DFT results

bare copper(111), H2O adsorbed on a full inhibitor layer of thiophene (bound by thiophene → C4H3S* + ½ H2; 4.7 per nm²), 1.48 nm² cell, gas at 10 Pa / transition-state theory on r2SCAN+rVV10 (remark: this method missed its lab check on layers' densities and losses; includes a rearrangement of the surface; the reference surface relaxed to a lower form) / log10(equilibrium coverage) of the molecularly adsorbed species at 250 °C, as a fraction of sites and with reactions neglected -8.6
hydroxyl-covered (-111) face of monoclinic-phase HfO2 with 2.3 singly coordinated and 2.3 bridging OH species per nm², inhibitor layer of aniline (bound by aniline + OH* → C6H6N* + H2O), 1.31 nm² cell, 0.8 molecules per nm² / r2SCAN+rVV10 / average N-Hf bond length to the surface 2.14 Å / mean charge of a molecule's largest adsorbed fragment from Bader analysis -0.61 e / change in cell dipole moment relative to the uninhibited surface, positive with the positive end outward 0.15 e Å
β-Si3N4(0001) (surface coverage per nm²: 6.0 Cl, 6.0 NH), reaction MoF6 → MoF5(Cl)* + F* (in which the surface's Si-Cl bond parts, with what it took from the surface in brackets), 1.50 nm² cell, gas at 10 Pa / transition-state theory on optB88-vdW//r2SCAN+rVV10 (remark: r2SCAN+rVV10 missed its lab check on sticking probabilities; a product has no bond to the surface, and might desorb) / log10(r_net / s⁻¹) per site at 150 °C, competing reactions neglected -18.2 / log10(r_net / s⁻¹) per site at 250 °C, competing reactions neglected -14.8 / log10(r_net / s⁻¹) per site at 350 °C, competing reactions neglected -12.5 / log10(r_net / s⁻¹) per site at 450 °C, competing reactions neglected -10.8
TiN(111), with a full layer of O in the places of the next N, and H on one O in three, carrying the product of O-H* + RuCpEt(CO)2 → O-RuEt(CO)2* + CpH, reaction RuEt(CO)2* + H2 → RuH(CO)2* + C2H6, 0.93 nm² cell / r2SCAN+rVV10 (remark: the precursor's own reaction is doubtful) / H–C separation at the saddle point for the bond that forms 1.44 Å / Ru–H separation at the saddle point for the bond that forms 1.67 Å / transition-state distance of the cleaved H-H bond 1.17 Å / dTS(Ru–C) of the bond cleaved in the reaction 2.27 Å / lower bound on the saddle-point imaginary frequency 994 cm-1 / zero-point energy correction to the transition-state energy relative to the separated reactants 0.13 eV
bare ruthenium(0001), reaction Rh(acac)3 → C15H20O6Rh* + H* (by C-H scission; Rh(acac)3 = tris(acetylacetonato)rhodium), 1.57 nm² cell / RPBE//r2SCAN+rVV10 (remark: not checked against measurements) / energy of the adsorbed products relative to the separated reactants, with surface annealing 0.81 eV
amorphous SiO2 with 4.1 OH per nm², reaction [C6H5O]* + MoO2Cl2 → Cl* + [C6H5O]MoO2Cl at a full inhibitor layer of phenol (bound by phenol + OH* → C6H5O* + H2O; 4.1 per nm²), 1.45 nm² cell, gas at 10 Pa / transition-state theory on rev-vdW-DF2//r2SCAN+rVV10 (remark: not checked against measurements; one patch of a glass that a learned potential made; the slab has a lower form; with estimated vibrations) / activation energy for reaction out of the adsorbed state from the Arrhenius equation at 400 °C 2.18 eV / log k (base 10, k in s⁻¹) for the surface reaction from the adsorbed state at 400 °C -4.0 / base-10 logarithm of the reverse rate coefficient in s⁻¹ at 400 °C 3.7 / decadic logarithm of the reaction probability per incident molecule at 400 °C -18.6
amorphous Al2O3 with 7.2 OH per nm², reaction MoF6 → MoF5* + F* at a full inhibitor layer of bis(dimethylamino)dimethylsilane (bound by SiMe2(NMe2)2 + H* → SiC4H12N* + C2H7N; 1.8 per nm²), 1.11 nm² cell / r2SCAN+rVV10 (remark: not checked against measurements; from a constrained structure, not a true saddle; one patch of a glass that a learned potential made; other bonds change too; the slab has a lower form; the top may be a constrained point on the way into the layer) / increase in TS energy caused by the inhibitor, relative to the uninhibited surface, each at its best site 0.64 eV
bare tungsten(110), reaction Hf(NEtMe)4 → C12H31HfN4* + H* (by C-H scission; Hf(NEtMe)4 = tetrakis(ethylmethylamido)hafnium) at a full inhibitor layer of butanethiol (bound by BuSH → C4H9S* + ½ H2; 6.1 per nm²), 1.48 nm² cell, gas at 10 Pa / transition-state theory on r2SCAN+rVV10 (remark: not checked against measurements; from a constrained structure, not a true saddle; the final products' energy is unknown; with estimated vibrations) / log10(r_net / s⁻¹) per site at 150 °C, competing reactions neglected -72.8 / log10(r_net / s⁻¹) per site at 250 °C, competing reactions neglected -60.3 / log10(r_net / s⁻¹) per site at 350 °C, competing reactions neglected -51.7
(0001) facet of wurtzite-type ZnO bearing 5.6 bridging hydroxyl (OH) groups per square nanometer, reaction O-H* + RuCp2 → O-Ru(C5H5)* + CpH (RuCp2 = bis(cyclopentadienyl)ruthenium), 1.08 nm² cell / HSE06-D3(BJ)//r2SCAN+rVV10 (remark: r2SCAN+rVV10 missed its lab check on barriers; the polar slab has an unscreened field) / activation barrier relative to the adsorbed state 2.06 eV / transition-state energy relative to the separated reactants 1.23 eV
bare molybdenum(110), H2 adsorbed on a full inhibitor layer of benzenethiol (bound by PhSH → C6H5S* + ½ H2; 2.0 per nm²), 1.54 nm² cell / rev-vdW-DF2//r2SCAN+rVV10 (remark: r2SCAN+rVV10 missed its lab check on layers' densities and losses; includes a rearrangement of the surface) / molecular adsorption energy (negative if bound) -0.21 eV